Computed values

r2SCAN gives the (10-1) surface of Mg8FeIn7F40 (C2) a surface energy per unit area of 0.9 J m-2. r2SCAN predicts that the (10-17) surface of rhombohedral Ta2Nb2C3 (R-3m, rhombohedral) has a surface energy per unit area of 2.1 J m-2.